First-principles data

With GW (G₀W₀@PBE), we obtain for SiGe in P63mc (-1.5% biaxial strain in the (0001) plane) a calculated band gap of 0.7 eV. As measured, Si0.5Ge0.5 (alloy, amorphous) has an optical gap of 1.43 eV (film, hydrogenated a-Si,Ge:H, about 50 at.% Ge, magnetron sputtered, Tauc plot).